DFT results

At the HSE06 on r2SCAN geometries level, the antiphase boundary on (110) in ZnSe [F-43m] (after sliding sideways from the ideal structure, under 3% compressive strain along the plane's normal, counting the work against that constant stress) (remark: not checked against measurements) shows a fault energy of 2037 mJ/m².